- chlorinated α-Al₂O₃(0001) surface with 5.1 terminal Cl/nm² and 5.1 bridging OH/nm², etch step *AlCl + *OH + HF(g) → *AlCl-F + H2O(g) (HF turning OH into H2O), 1.37 nm² surface cell: r2SCAN+rVV10 product Al-F bond length (new bond) 1.81 angstrom